Simulation summary

PBE predicts that Zr2CN in Pmmm (under +3% of biaxial strain in the (100) plane ({110} on the underlying cubic axes)) has a density of states within about 0.4 eV of the Fermi level of 0.259 states/eV per atom.
HSE06@PBE gives the (11-20) surface of KBrF6 in R-3 (7.6 Å film) an electron affinity of 4.26 eV.
PBEsol gives a neutral Li interstitial (Li_i) in B4NP3 in Pmm2, orthorhombic (32-atom supercell, referenced to the pure elements) (remark: doubtful: it includes the strain energy of another functional's geometry) a formation energy of 1.97 eV.
r2SCAN gives the (100) surface plane of B3Sb2As in Imm2, orthorhombic (7.2 Å thick film) a mean distance to the nearest neighbour of 2.107 Å, a distance between the film's outermost nuclei of 5.889 Å and a shortest distance between two atoms of 2.023 Å.
r2SCAN predicts that tantalum niobium molybdenum carbide (Ta4Nb3MoC6) in Pm, monoclinic has a formation energy of -0.63 eV/atom.
HSE06@PBE predicts that the (100) surface of MgSiO3 in C2/m (5.2 Å film) has an ionization potential of 7.74 eV.
MACE-MPA-0 (machine-learned potential) gives ThNiIn in P-62m a formation energy of -0.48 eV/atom.
HSE06 predicts that ordered Si0.25Ge0.75 in P-4m2, tetragonal has a theoretical band gap of 0.90 eV.
PBE predicts that the (001) surface plane of titanium nitride (TiN) (10.6 Å thick film) has a surface energy of 1.23 J/m2.
r2SCAN predicts that a N dopant on an O site (NO) in calcite-type InBO3 (substituted fraction x = 1/24) has a net spin moment of the cell of 1 μB and a largest spin moment on one atom of 0.452 μB.
In the lab, AlAs (F-43m) shows a bulk modulus of 77 GPa (zincblende). PET-OMat-S+D3(BJ) (machine-learned potential) gives aluminum arsenide (AlAs) a bulk modulus of 73 GPa.
PBEsol predicts that the (010) surface of NbW2Mo2 in Fmm2 (9.0 Å film) has a work function of 4.73 eV.
HSE06@PBE gives ordered AlP0.5As0.5 in Pmc21, orthorhombic a theoretical band gap of 2.36 eV.
As measured, NaCl (Fm-3m) has a band gap of 8.8 eV (single crystal, approximate, from Wannier-Mott exciton series limit). HSE06@PBE predicts that sodium chloride (NaCl) has a theoretical widest gap near the Fermi level of 6.493 eV and a theoretical gap between filled and empty levels of 6.493 eV.
PBE predicts that ordered In0.8Al0.2Sb0.4As0.6 in C2, monoclinic has a volume of 30.9 Å³/atom.
PBE predicts that the (010) surface plane of Na2SeO4 in Fddd, orthorhombic (7.8 Å thick film) has a surface energy of 0.35 J/m2.